Simulation summary

Compound	System	Functional	Remark	¹⁷O quadrupolar coupling constant C_Q [MHz]	ηQ
a-InGaZnO₄ (cooling rate 270 K/ps)	O atom (neighbours Zn at 1.91 Å (which has 4 O), Ga at 1.97 Å (5 O), In at 2.10 Å (5 O); 3.74 Å from the defect) at an O vacancy holding one H (charge -1; as H on metal; the missing O was bonded to 2 In and 2 Ga; nearest metals Ga at 2.1 Å, In at 2.4 Å, Ga at 2.4 Å, In at 2.8 Å and In at 3.2 Å)	LAK on r²SCAN geometries	such values missed their lab check; a learned potential made the glass; it may ionize in a larger cell; metals trap two of the electrons, and in HSE06 such forms are almost never as stable as charge +1; includes a lasting rearrangement of the glass	3.63	0.17